Q: What does WC give for W2TaMo3 (Cmm2)?
A: The density of states within about 0.2 eV of the Fermi level is 0.472 states/eV per atom.